Calculated properties

An O atom (neighbours Zn at 2.12 Å (which has 4 O), In at 2.13 Å (5 O), In at 2.16 Å (5 O), Zn at 2.17 Å (5 O); 2.27 Å from the defect) at an O vacancy (charge +2; the missing O was bonded to 1 In and 3 Zn; nearest metals Zn at 2.0 Å, In at 2.3 Å, Zn at 2.4 Å, Zn at 2.5 Å and In at 3.6 Å) in amorphous mixed oxide of indium, gallium and zinc in the atomic proportions 5:1:6 (spectral broadening 1 eV, measured ZnO peak used as the energy calibration standard) was studied in LAK with a full core hole on r²SCAN geometries (remark: such values missed their lab check; a learned potential made the glass), where its O K-edge XAS peak position (5th of 6 peaks) equals 543.7 eV and its O K-edge XAS peak position (6th of 6 peaks) equals 546.7 eV. [Fe(C6H4O2)(OH)(H2O)3]⁰(aq) (distorted octahedral, sextet, ligand bound by 2 phenolic O; ligand, in any protonation state: catecholate) was studied in B3LYP-D4/C-PCM with no outer waters, where its O–H bond length of the H with the most positive partial charge equals 0.971 Å, its ZPVE equals 450.4 kJ mol⁻¹ and its coordination number of Fe equals 6. Within r²SCAN+rVV10, the reaction O-H* + AlMe3 → O-AlMe2* + CH4 (first ligand exchange) on hydroxylated anatase TiO2(001) with 4.7 terminal OH/nm² (1.28 nm² surface cell) (remark: other bonds change too) is found to have a ΔZPE of reaction (separated reactants → separated products) of 0.07 eV. Within LAK on r²SCAN geometries, a Ga atom (bonded to 6 O; 3.54 Å from the defect) at interstitial H (charge +1; as a hydroxyl; nearest metals Ga at 2.5 Å, Ga at 2.5 Å, Ga at 2.7 Å, Ga at 3.3 Å and Ga at 3.5 Å) in a-InGaO (In:Ga = 1:2) (remark: such values missed their lab check; a learned potential made the glass) is found to have a ⁷¹Ga quadrupolar coupling constant C_Q of -17.4 MHz. the reaction Ir(C2H4)2(Cp)* + H* → Ir(C2H4)2* + CpH* on Ir(211) was studied in harmonic transition-state theory on RPBE//rev-vdW-DF2 (remark: the path may rise further; a lower path, on which other bonds change too, may exist; only an estimate, as no saddle converged), where its common logarithm of the rate constant of the forward reaction in s⁻¹ per site, at 200 °C and unit coverages equals 2.9, its common logarithm of the rate constant of the forward reaction in s⁻¹ per site, at 300 °C and unit coverages equals 4.7, its common logarithm of the rate constant of the forward reaction in s⁻¹ per site, at 400 °C and unit coverages equals 6.0 and its log10(k_rev/s⁻¹) at 300 °C, per site at unit coverages equals -16.1. S substituting for Al at the coincidence interface of RhAl(110) with O-terminated α-quartz SiO2(0001) (one solute atom per 1.25 nm², matched at 10:6 surface cells, rotated by 0°, SiO2 strained by 0.9% and -1.1%) was studied in DFT (r2SCAN) (remark: not checked against measurements; an idealized interface, with no sites tried inside the SiO2; the partner has distorted; a lower structure may exist; the conductor would break within itself first; the fracture surfaces are metastable; the bare oxygen-rich face may have a lower form), where its free surface segregation energy, bulk RhAl substitutional site → RhAl fracture surface (negative when surface-bound) equals -5.78 eV. an added Ca atom in a-Si3N4 (average of the lowest-energy sites of the cells) was studied in DFT (r2SCAN) (remark: not checked against measurements; a learned potential made the glass; the guest binds to a flaw of the glass in some cells; a charge between them is left out, as it didn't stay on the guest), where its transition level ε(+2/0) measured from the VBM equals 1.39 eV. m-phase Hf0.5Zr0.5O2 (P21/c) containing yttrium at 12.5% and tantalum at 12.5% of all cations (relaxed lattice parameters and positions (zero stress), one Hf12Zr12Y4Ta4O64 SQS, no configurational averaging) was studied in r²SCAN+rVV10, where its orientationally averaged static dielectric constant, clamped cell equals 19.4, its smallest principal static relative permittivity, strain-clamped equals 15.6, its median principal value of the static relative permittivity tensor, constant strain equals 20.3 and its largest principal low-frequency dielectric constant, clamped (fixed strain) equals 22.1. Within r²SCAN+rVV10, a freestanding (101)-oriented tetragonal ZrO2 (P42/nmc) thin film with a thickness of 5 cation layers (Miller indices referred to a 3.6 × 3.6 × 5.2 Å cell, 2 H2O adsorbed per 45 Å² surface cell on each side) (remark: not checked against measurements) is found to have an average metal–OH bond length of surface μ_3-OH of 2.35 Å and an average net charge from Bader analysis of surface OH attached to 3 metal centers of -0.70 e. Mo(CH2CHCH2)Cp(CO)2 adsorbed on Mo(111) was studied in rev-vdW-DF2 (remark: this method missed its lab check on binding energies; some starts fell apart, so it may be short-lived), where its adsorption Gibbs free energy ΔG_ads(T, p) at T = 200 °C and p = 10 Pa, harmonic approximation equals -2.45 eV, its adsorption Gibbs free energy ΔG_ads(T, p) at T = 300 °C and p = 10 Pa, harmonic approximation equals -2.11 eV and its adsorption Gibbs free energy ΔG_ads(T, p) at T = 400 °C and p = 10 Pa, harmonic approximation equals -1.77 eV. The reaction CH3* + H* → CH4(g) (recombinative desorption) at two bonded surface atoms (Ga-CH3 and N-H) on otherwise clean GaN(10-10) under +3.0% in-plane strain (1.40 nm² surface cell) was studied in r²SCAN+rVV10, where its QTAIM (Bader) charge of the reacting Ga atom at the transition state equals 1.64 e, its QTAIM (Bader) charge of the reacting N atom at the transition state equals -1.60 e, its QTAIM (Bader) charge of the reacting H atom at the transition state equals 0.34 e and its QTAIM (Bader) charge of the reacting C atom at the transition state equals -0.45 e. a 5-layer stack of MoS2 in AbA CaC BcB CaC AcA stacking (sites lettered from the bottom, anions in capitals) was studied in DFT (LDA) (remark: not checked against measurements), where its lattice constant (fixed at the monolayer value) equals 3.120 Å, its dipole potential step (upper vacuum relative to lower vacuum) equals 83.6 mV and its out-of-plane 2D polarization (positive upward) equals 0.740 pC/m. Cu in place of one Si atom 4.1 Å below the Si-terminated NbSi2(10-12) surface was studied in rev-vdW-DF2 (remark: this method missed its lab check on pure metals), where its E_f(Cu_Si) with respect to solid Cu and Si equals 1.50 eV. the FeH(CO) + H channel of gas-phase FeH2(CO) dissociation was studied in ωB97M-V//ωB97X-D3(BJ) (remark: not checked against measurements; a ground state's spin is unsure), where its bond strength (BDE, 0 K) equals 1.96 eV. Within ωB97M-V//PBE0-D3(BJ), the gas-phase reaction Mg(dmap)2 + H2O → Mg(OH)(dmap) + Hdmap (dmap: 1-dimethylamino-2-propoxo) (remark: not checked against measurements) is found to have a ΔH(298 K) of reaction of 69.3 kJ mol⁻¹, a reaction Gibbs energy, ΔrG, at T = 298 K and p = 1 bar of 50 kJ mol⁻¹, a reaction Gibbs energy, ΔrG, at T = 500 K and p = 1 bar of 36 kJ mol⁻¹ and a reaction Gibbs energy, ΔrG, at T = 700 K and p = 1 bar of 21 kJ mol⁻¹. An In atom (bonded to 6 O; 2.85 Å from the defect) at interstitial H (charge -1; as H on metal; nearest metals In at 1.8 Å, In at 2.1 Å, In at 2.8 Å, In at 2.8 Å and In at 2.8 Å) in amorphous mixed oxide of indium, gallium and zinc in the atomic proportions 10:1:1 was studied in HSE06 on r²SCAN geometries (remark: such values missed their lab check, which had only other elements; a learned potential made the glass; usually not the lowest form at this charge), where its indium-115 quadrupolar coupling C_Q equals -185 MHz. Sr adatom on free-standing DV-graphene was studied in HSE06+rVV10 on r²SCAN+rVV10 geometries (remark: not checked against measurements; assumes that the spin changes freely), where its activation energy for penetration of the sheet from the site where it lands equals 4.98 eV. Within RPBE//rev-vdW-DF2, the reaction SiBrCl* → SiBr* + Cl* on Si-terminated C54-TiSi2(111) (remark: the saddle has no imaginary mode on a rigid slab; the surface itself rearranges) is found to have a transition-state energy relative to the adsorbed reactant of 0.75 eV. polar orthorhombic (space group No. 29) Hf0.5Zr0.5O2 co-substituted with Gd (6.25% of cation sites) and Ti (3.12% of cation sites) plus compensating O-site vacancies (1.56% of O sites) (relaxed lattice parameters and positions (zero stress), one Zr15Hf14Gd2TiO63 SQS, no configurational averaging) was studied in r²SCAN+rVV10, where its V/N_cation equals 33.89 Å^3 and its average anion off-centering along the polar direction, relative to the fluorite sites equals 0.262 Å. Within HSE06 on r²SCAN+rVV10 geometries, (La,Y):HfO2, tetragonal P42/nmc, 6.25% La plus 6.25% Y cation-site substitution with compensating vacancies on 3.12% of O sites (relaxed lattice parameters and positions (zero stress), one Hf28La2Y2O62 SQS, no configurational averaging) (remark: not checked against measurements; the tetragonal cell is distorted, and is tetragonal only on average) is found to have a highest occupied state relative to that of the ferroelectric Pca2_1 phase (anion alignment) of -0.07 eV and a CBM relative to the polar Pca21 phase's CBM, anion-aligned of 0.40 eV. The ligand transfer F* + HCOOH → HCOO* + HF, which hands HCOO to a top Hf atom (originally bonded to 5 F and 3 O) on fluorinated monoclinic HfO2(-111), with 18.3 F per nm² (1.31 nm² cell) was studied in r²SCAN+rVV10 (remark: not checked against measurements; the product has a lower form; the starting site has a lower form; the surface is metastable, as it has a lower form), where its overall reaction energy, separated reactants to separated products equals 0.52 eV and its product desorption energy equals 0.50 eV. gaseous GaFBr⁺ (singlet, cation of: bromofluorogallium) was studied in ωB97X-D3(BJ), where its Ga partial atomic charge (Hirshfeld) equals 0.99 e, its F partial atomic charge (Hirshfeld) equals -0.17 e and its Br partial atomic charge (Hirshfeld) equals 0.17 e. Within r²SCAN+rVV10, layered hexagonal AlN co-doped with 16.7 cat% Zn and 16.7 cat% Zr, held flat (relaxed lattice parameters and positions (zero stress), one Al32Zn8Zr8N48 SQS, no configurational averaging) (remark: not checked against measurements) is found to have a cell parameter a of 3.388 Å and a unit-cell parameter c of 4.364 Å. Within PBE0-D3(BJ), the gas-phase reaction ZnEt2(NH2Me) → ZnEt2 + MeNH2 is found to have an interatomic distance from zinc to the nitrogen atom of the leaving ligand in the reactant of 2.311 Å, a Σ(Wiberg-Mayer bond orders) to the leaving ligand of 0.10, an inverse compliance constant of the breaking bond of 32 N/m, a Q_Bader(L), L = leaving ligand, reactant geometry of 0.07 e and an unrelaxed electronic dissociation energy of 60 kJ mol⁻¹.